Calculated properties

DFT-r2SCAN run on a-InGaZnO (In:Ga:Zn = 1:4:1), In atom (bonded to 5 O; 2.70 Å from the defect) at interstitial H (charge -1; as a hydroxyl; nearest metals Ga at 2.5 Å, Ga at 2.7 Å, In at 2.7 Å, In at 2.7 Å and Zn at 2.8 Å) (remark: not checked against measurements; a learned potential made the glass; metals trap two of the electrons, and in HSE06 such forms are almost never as stable as charge +1; includes a lasting rearrangement of the glass; without the cell's charged background, about 0.2 eV higher per unit of positive charge; with the core hole its sign may differ) finished: ΔE_B(In 1s, initial state) with respect to the pristine-film In average = 0.29 eV, change in the atom's initial-state In 1s binding energy on introducing the defect = -0.29 eV
DFT-r2SCAN run on a-InGaZnO (In:Ga:Zn = 5:1:6), In atom (bonded to 6 O; 3.40 Å from the defect) at an O vacancy (charge +2; the missing O was bonded to 4 Zn; nearest metals Zn at 2.5 Å, Zn at 2.6 Å, Zn at 2.6 Å, Zn at 2.9 Å and Zn at 3.0 Å) (remark: not checked against measurements; a learned potential made the glass; without the cell's charged background, about 0.2 eV higher per unit of positive charge; with the core hole its sign may differ) finished: ΔE_B(In 1s, initial state) with respect to the pristine-film In average = 0.29 eV, change in the atom's initial-state In 1s binding energy on introducing the defect = -0.15 eV
DFT-r2SCAN run on amorphous InGaZnO4, In atom (bonded to 5 O; 3.04 Å from the defect) at an O vacancy with one H 2.3 Å away (charge +1; as H on metal; the missing O was bonded to 1 In, 1 Ga and 2 Zn; the metals nearest to the vacant site are Ga at 2.0 Å, Zn at 2.2 Å, Zn at 2.4 Å, In at 3.0 Å and Ga at 3.1 Å) (remark: not checked against measurements; a learned potential made the glass; without the cell's charged background, about 0.2 eV higher per unit of positive charge; with the core hole its sign may differ) finished: ΔE_B(In 1s, initial state) with respect to the pristine-film In average = -0.08 eV, change in the atom's initial-state In 1s binding energy on introducing the defect = 0.26 eV
DFT-r2SCAN run on a-InGaZnO (In:Ga:Zn = 4:2:3), In atom (bonded to 6 O; 3.87 Å from the defect) at an O vacancy holding one H (charge -1; as H on metal; the missing O was bonded to 1 In, 1 Ga and 2 Zn; nearest metals Zn at 1.6 Å, Ga at 1.7 Å, Zn at 2.0 Å, In at 2.6 Å and Zn at 3.2 Å) (remark: not checked against measurements; a learned potential made the glass; it may ionize in a larger cell; metals trap two of the electrons, and in HSE06 such forms are almost never as stable as charge +1; without the cell's charged background, about 0.2 eV higher per unit of positive charge; with the core hole its sign may differ) finished: ΔE_B(In 1s, initial state) with respect to the pristine-film In average = 0.27 eV, change in the atom's initial-state In 1s binding energy on introducing the defect = -0.16 eV